{"compound": "adsorbate-free β-Si3N4(0001)", "system": "C atom (in C6H17N2Si; bonded to 2 H and Si, and to Si of the surface) of reacted SiMe2(NMe2)2 (split into C6H17N2Si (on N and Si) and H (on N)), surface coverage 0.67 nm⁻²", "method": "HSE06 ΔSCF on r2SCAN+rVV10 geometries", "remark": "not checked against measurements; the surface is metastable, as it has a lower form; other products may be lower", "C 1s XPS chemical shift vs. C bonded to 3 H and one Si in gas-phase BDMADMS [eV]": -0.26}
{"compound": "pristine monoclinic ZrO2(-111)", "system": "C atom (in C2F3O2; bonded to 3 F and C) of reacted CF3COOH (split into C2F3O2 (on Zr) and H (on O)), surface coverage 0.75 nm⁻²", "method": "r2SCAN ΔSCF on r2SCAN+rVV10 geometries", "remark": "not checked against measurements; other products may be lower", "C 1s XPS chemical shift referenced to the C atom bonded to C and 3 F in the free CF3COOH molecule [eV]": -1.79, "initial-state contribution to the C 1s core-level shift relative to C bonded to 3 F and C in gas-phase CF3COOH [eV]": -0.55, "relaxation contribution to the C 1s chemical shift, referenced to carbon bonded to 3 F and one C in the free CF3COOH molecule [eV]": -1.24}
{"compound": "hydroxylated (1-102) surface of α-Al2O3 with OH coverages of 4.1 nm⁻² (terminal) and 4.1 nm⁻² (bridging)", "system": "C atom (in C5H7O2; bonded to O and 2 C; one of 2 alike) of reacted acetylacetone (enol) (split into C5H7O2 (on Al) and H (on O)), surface coverage 0.82 nm⁻²", "method": "HSE06 ΔSCF on r2SCAN+rVV10 geometries", "remark": "not checked against measurements; other products may be lower", "core-level C 1s binding-energy shift relative to C bonded to O and 2 C in gaseous Hacac, C-O 1.25 Å, C-C 1.43 to 1.50 Å [eV]": -0.47}
{"compound": "(101) face of alpha-cristobalite SiO2 carrying 4.9 hydroxyls per square nanometre as single silanols", "system": "C atom (in a molecule with no bond to the surface; bonded to 3 H and C; one of 2 alike) of intact adsorbed SiHMe(OEt)2, surface coverage 0.61 nm⁻²", "method": "HSE06 ΔSCF on r2SCAN+rVV10 geometries", "remark": "not checked against measurements", "core-level C 1s binding-energy shift (relative to C bonded to 3 H and C in gaseous SiHMe(OEt)2) [eV]": -0.08}
{"compound": "amorphous HfO2 surface at a coverage of 6.7 OH per nm²", "system": "C atom (bonded to O and 3 C) of intact adsorbed tBuOH, surface coverage 0.84 nm⁻²", "method": "PBEsol ΔSCF on r2SCAN+rVV10 geometries", "remark": "not checked against measurements; one small patch, and a learned potential made the glass", "core-level C 1s binding-energy shift (relative to C bonded to O and 3 C in gaseous tBuOH) [eV]": -0.43}
{"compound": "pristine InAs(110)", "system": "C atom (in C2H5; bonded to 3 H and C) of the adsorbed product of the step ZnEt2 → ZnEt* + Et*, surface coverage 0.64 nm⁻²", "method": "PBEsol ΔSCF on r2SCAN+rVV10 geometries", "remark": "not checked against measurements; the product may have lower forms", "ΔEB(C 1s) versus C bonded to 3 H and C in ZnEt2 vapour [eV]": -1.35}
{"compound": "4H-CSi", "system": "complex formed by substitutional Ti on the Si site and substitutional Ga on the Si site (Ti_Si–Ga_Si), 4H polytype, charge -1, on the Si site with 4 C at 1.89 to 1.90 Å and the Si site with 4 C at 1.88 to 1.89 Å, atom: C with 2 Si at 1.83 Å, 1 Ti at 1.97 Å and 1 Ga at 2.01 Å, 2.0 Å from the defect", "method": "r2SCAN ΔSCF", "remark": "such values missed their lab check", "C 1s XPS chemical shift vs. the equivalent site in the defect-free crystal [eV]": -1.26, "C 1s core-level binding energy shift relative to the average over C sites in the perfect crystal [eV]": -1.23, "C 1s BE shift due to initial-state effects, relative to the same lattice site in the pristine bulk [eV]": -1.01, "screening contribution to the C 1s binding-energy shift with respect to the corresponding site in the pristine crystal [eV]": -0.25}
{"compound": "bare Cu(111)", "system": "C atom (in CH3N; bonded to 3 H and N) of the adsorbed product of the step NMe2* → NMe* + CH3* (earlier: NMe2 is adsorbed alone), coverage 1.14 per nm²", "method": "RPBE ΔSCF on r2SCAN+rVV10 geometries", "remark": "not checked against measurements; the product may have lower forms", "core-level C 1s binding-energy shift (relative to C bonded to 3 H and N in gaseous HNMe2, after adding the adsorbate-free surface's work function) [eV]": -1.76}